Computed values

ZnAl2O4 spinel (Fd-3m), +1% uniaxial strain along [110] by LDA (VWN) => computed energy band gap 3.95 eV
BaSrIn₄O₈ (Pm, #6) by HSE => computed energy band gap 3.56 eV
H₄CrO₂Cl₂ (C2/m, #12), ↑↑ spin arrangement by GGA-PBEsol => computed energy band gap 0.49 eV
TiTa2Mo4 (C2/m) by r²SCAN => computed energy band gap 0.00 eV
Cs₃InF₄ (R3m, #160) by SCAN => computed energy band gap 3.57 eV
C₆H₄BrNO (P2₁, #4), pressure: 1 GPa by HSE06+D3(BJ) => computed energy band gap 2.15 eV
zinc oxide (P3m1, #156), under biaxial strain of +3.6% in the (0001) plane by GGA-PBEsol => computed energy band gap 0.63 eV; vs measured: unstrained ZnO (P63mc): band gap = 3.2 eV (300 K)
In₅AlP₆ (Pm, #6), under biaxial strain of +0.75% in the (010) plane by PBE0-1/3 => computed energy band gap 2.77 eV